{"formula": "LaAu2Bi", "sg": "P63/mmc", "xc": "r2SCAN", "incompressibility [GPa]": 79}
{"formula": "CsGaO2", "sg": "I-42d", "xc": "PBE", "formation energy [eV per atom]": -1.74}
{"formula": "MnCr2O6", "sg": "P-31m", "xc": "r2SCAN+U", "total magnetic moment per atom [μB per atom]": 0.78}
{"formula": "CsFe(OH)F3", "sg": "Pnma", "xc": "r2SCAN", "formation energy [eV per atom]": -2.33}
{"formula": "CsGdZnSe3", "sg": "Cmcm", "xc": "r2SCAN+rVV10", "rigidity modulus [GPa]": 18, "E-modulus [GPa]": 45}
{"formula": "AgAs2P2Br", "sg": "P-1", "xc": "r2SCAN", "theoretical density [g cm⁻³]": 4.45, "formation energy with respect to competing phases [meV per atom]": 19, "E_coh [eV per atom]": 2.92}
{"formula": "Na2CdSe2", "sg": "Ibam", "xc": "r2SCAN+rVV10", "incompressibility [GPa]": 27}
{"formula": "Sr4Fe3SnO12", "sg": "Im-3", "xc": "PBE", "maximum magnetic moment on an individual atom [μB]": 2.91, "magnetization [T]": 0.57, "magnitude of the spin polarisation of the Fermi-level density of states [%]": 100, "lowest energy among non-FM spin configurations, referenced to FM [meV per magnetic atom]": 46.3}